With r2SCAN + T-matrix and Boltzmann transport, we obtain for lanthanum on the indium site in wurtzite InN (space group P6_3mc, no. 186) (neutral, 1e20 defects/cm³, averaged over directions) (remark: this method missed its lab check) a κ_lat at room temperature with the defects modeled as pure mass disorder of 108 W/mK and a lattice thermal conductivity κL at room temperature including only the force-constant perturbation of the defect of 72.6 W/mK.

With r2SCAN+rVV10, we obtain for the etch step (*Si)3CF + H(g) → (*Si)2CHF + *Si• (H• breaking the C-Si back bond, from the C side) on 4H-SiC(000-1) slab whose top-layer C atoms are each capped with a single F (0.98 nm² cell) (remark: on the hexagonally stacked one of this polytype's two terraces) a length of the new carbon–hydrogen bond in the reaction product of 1.10 Å.

With rev-vdW-DF2, we obtain for Mo(CO)6 adsorbed on the Cl-precovered (6.1 nm⁻²), Si-terminated (112) surface of tetragonal MoSi2 (1.65 nm² cell) (remark: the surface itself rearranges; the search may have missed a lower arrangement of the layer; may include a further rebuilding of the surface) a Bader charge on the adsorbate (net) of -0.04 e, an adsorption-induced work function shift Δφ of -0.03 eV and a highest harmonic wavenumber of the adsorbate of 2099 cm⁻¹.

With ωB97M-V/SMD//B3LYP-D4, we obtain for the first transition state in the aqueous cleavage of the Si-F bond of Si(OH)3-F by OH⁻ (6 further explicit waters, etchant at 1 mol/L, associative path; at this point: Si-O forms and H transfer) a Si–F(leaving group) Wiberg bond index of 0.57, an IAO-derived charge of the silicon center of 1.95 e, an IAO partial charge of the leaving fluorine atom of -0.62 e and a Wiberg bond index of the forming Si–O bond of 0.16.

Calculations on a Ga atom (bonded to 5 O; 3.35 Å from the defect) at an O vacancy holding two H (charge 0; as two H on metals; the missing O was bonded to 2 In and 2 Ga; nearest metals Ga at 2.0 Å, Ga at 2.0 Å, In at 2.6 Å, In at 2.6 Å and Ga at 3.5 Å) in amorphous In-Ga oxide (In:Ga = 2:1) with r2SCAN (remark: such values missed their lab check; a learned potential made the glass) yield a ⁷¹Ga NMR quadrupolar coupling parameter C_Q of -23.3 MHz and an asymmetry parameter η of the electric field gradient tensor of 0.43.

With CCSD(T)//ωB97X-D3(BJ), we obtain for the gas-phase dissociative electron attachment e⁻ + PGMEA → CH3CHOC(O)CH3 + CH2OMe⁻ (rearranged) (parent molecule: 1-methoxy-2-propyl acetate) (remark: not checked against measurements) a thermochemical threshold at 0 K of 1.82 eV.

With r2SCAN+rVV10, we obtain for a Pbcn HfO2 (010) slab in vacuum (6 cation layers) (indexed on a 4.9 × 5.7 × 5.2 Å cell, with 1 H2O taken up on each face per 25 Å² cell) (remark: not checked against measurements; it may have no barrier to the lower form; only metastable) a mean interplanar spacing of cation planes 1 and 2 over both film surfaces, indexed from each surface inwards of 2.822 Å, a mean interplanar spacing of cation planes 2 and 3 over both film surfaces, indexed from each surface inwards of 2.847 Å and a mean interplanar spacing of cation planes 3 and 4 over both film surfaces, indexed from each surface inwards of 2.848 Å.

With r2SCAN, we obtain for aluminum on the lanthanum site neighboring germanium on the lanthanum site in A-type La2O3 (charge -3, at a 4-fold site of O, C1 symmetry, local vibrational mode: the 2nd highest of 4, mainly a stretch of O-Al) (remark: its lab check passed, but had no case like this) a harmonic isotopic shift on replacing ¹⁶O with ¹⁸O at a site 1.79 Å from the defect's Al of -23.8 cm⁻¹.

Calculations on the breaking of the Al-N bond in a cluster model of AlN, Al(NH2)2(NH3)-NHAl(NH2)2(NH3), on reaction with F⁻ in the aqueous phase (3 further explicit waters, etchant at 1 mol/L, a path on which the metal first binds the new group) with PBE0-D3(BJ)/SMD//B3LYP-D4 (remark: this method missed its lab check; the change with temperature is unreliable; the metal has fewer neighbors than in many solids, so may react far more easily than its film; the metal may hold too few waters; ωB97M-V's barriers on metals are below measured ones; forms with a further bridge, which can be much lower, were left out) yield a log10(k_Eyring/s⁻¹) per bond at 80 °C with 1 mol/L etchant of 3.7.

Calculations on dissociation of adsorbed AlH2(N(CH3)3) into adsorbed AlH(N(CH3)3) and an adsorbed H atom on the Al/Ru-terminated (110) surface of RuAl with r2SCAN+rVV10//rev-vdW-DF2 (remark: this method puts whole depositions too far uphill; the slab's lower magnetic state isn't used) yield a ΔE_rxn (species adsorbed separately) of -0.07 eV.

With PBEsol on HSE06 geometries, we obtain for carbon on the oxygen site neighboring fluorine on the oxygen site in alpha-Al2O3 (space group R-3c, no. 167) (charge +1, spin 1, about C1 symmetry, nucleus: C with 4 Al at 1.93 to 2.10 Å, part of the defect and with the most spin) (remark: the ground state is unsure) an A_iso(¹³C) of 28.2 MHz, an axial component b of the carbon-13 hyperfine tensor (A∥ = a + 2b) of -31.9 MHz and a net spin within the atom's Voronoi cell of 1.340 electrons.

With r2SCAN, we obtain for the 13 O atoms (those within 4 Å of the defect) at an O vacancy holding one H (charge +1; as H on metal; the missing O was bonded to 2 In and 1 Ga; nearest metals In at 1.9 Å, In at 2.1 Å, Ga at 2.7 Å, Ga at 3.1 Å and Ga at 3.4 Å) in amorphous oxide with a metal composition of In:Ga:Zn = 3:2:1 (remark: not checked against measurements; a learned potential made the glass; without the cell's charged background, about 0.2 eV higher per unit of positive charge) an initial-state contribution to the mean oxygen 1s binding-energy shift from the same atoms in the absence of the defect of -0.01 eV.